Calculated properties

| Compound | Method | Remark | Result |
|---|---|---|---|
| 1L-CaI₂/1L-MoSeTe | r²SCAN+rVV10 with HSE06 band edges | - | electron barrier from MoSeTe into CaI₂ 0.944 eV |
| 1L-ScOBr/1L-PbBi₂Te₄ | r²SCAN+rVV10 with HSE06 band edges | - | electron barrier from PbBi₂Te₄ into ScOBr 1.67 eV |
| 1L-WSeTe/1L-MoTe₂ | r²SCAN+rVV10 with HSE06 band edges | - | electron barrier from MoTe₂ into WSeTe 0.497 eV |
| 1L-PtSTe/1L-ZrSe₂ | r²SCAN+rVV10 with HSE06 band edges | unreliable, as it has next to no gap | electron barrier from ZrSe₂ into PtSTe 0.948 eV |
| HfS2 on PtSe2 | r²SCAN+rVV10 with HSE06 band edges | - | electron barrier from PtSe₂ into HfS₂ -0.718 eV |
| 1L-SnO/1L-MoTeSe | r²SCAN+rVV10 with HSE06 band edges | - | electron barrier from MoTeSe into SnO 1.90 eV |
| WSTe on WSe2 | r²SCAN+rVV10 with HSE06 band edges | - | electron barrier from WSe₂ into WSTe 0.498 eV |
| CaFI on In2Se3-oct | r²SCAN+rVV10 with HSE06 band edges | - | electron barrier from In₂Se₃-oct into CaFI 3.63 eV |
| 1L-CH/1L-BiOBr | r²SCAN+rVV10 with HSE06 band edges | unreliable, as it has next to no gap | electron barrier from BiOBr into CH 3.53 eV |
| WTe2 on antimonene | r²SCAN+rVV10 with HSE06 band edges | - | electron barrier from antimonene into WTe₂ -0.239 eV |
| AlOCl on Bi2Se3 | r²SCAN+rVV10 with HSE06 band edges | - | electron barrier from Bi₂Se₃ into AlOCl 4.02 eV |
| 1L-PtO₂/1L-HgI₂ | r²SCAN+rVV10 with HSE06 band edges | - | electron barrier from HgI₂ into PtO₂ -0.813 eV |
| 1L-LaOCl/1L-MgPSe₃ | r²SCAN+rVV10 with HSE06 band edges | - | electron barrier from MgPSe₃ into LaOCl 1.39 eV |
| 1L-phosphorene/1L-ZrSSe | r²SCAN+rVV10 with HSE06 band edges | - | electron barrier from ZrSSe into phosphorene 1.04 eV |
| Mo0.75W0.25Se2 on BiClTe | r²SCAN+rVV10 with HSE06 band edges | - | electron barrier from BiClTe into Mo₀.₇₅W₀.₂₅Se₂ 0.660 eV |
| 1L-MgAl₂S₄/1L-SnS₂ | r²SCAN+rVV10 with HSE06 band edges | - | electron barrier from SnS₂ into MgAl₂S₄ 2.00 eV |